Calculated properties

Compound & Symmetry & System & experimental value & Method & Result \\
\hline
tetragonal Cd5S3Te2 & I-4m2 & -2.25% uniaxial strain along [001], other dimensions held & - & DFT-PBEsol & lowest zone-center optical phonon frequency (negative if imaginary) 24.34 cm-1 \\
tetragonal GeSi3 & P-4m2 & -0.75% biaxial strain in the (001) plane & Si0.75Ge0.25 (alloy, amorphous): thermal conductivity = 0.76 W/(m K) (298 K, cross-plane, sputtered film) & DFT-PBEsol & lowest zone-center optical phonon frequency (negative if imaginary) 113.9 cm-1; lattice contribution to the thermal conductivity normal to the c axis at 300 K 75.67 W m-1 K-1 \\